| Compound | Symmetry | Functional | Computed electronic band gap [eV] |
|---|---|---|---|
| InGa2Sc3N6 | Amm2 | WC | 0.3 |